Calculated properties

formula, space group, functional, remark, formation energy from the elements [eV per atom]
monoclinic PbCd₂Se₃, "C2/c, monoclinic", r2SCAN, -, -0.66
tetragonal Cs₃KIn₆, "I4̄m2, tetragonal", LDA, doubtful: it includes the strain energy of another functional's geometry, -0.21
monoclinic NiCo, "P2/m, monoclinic", r²SCAN+rVV10, doubtful: it includes the strain energy of another functional's geometry, -0.01
tetragonal ScRu₂Ga₂, "P4/mbm, tetragonal", MACE-MPA-0 (machine-learned potential), -, -0.50
orthorhombic Ni₆Cu₅Al, "Immm, orthorhombic", r2SCAN, -, -0.07
K2PdS2, Pbam, r2SCAN, -, -1.07
triclinic BaI₄, "P1̄, triclinic", HSE06, -, -1.31
monoclinic PbCd₃S₄, "Cm, monoclinic", N12, doubtful: it includes the strain energy of another functional's geometry, -0.45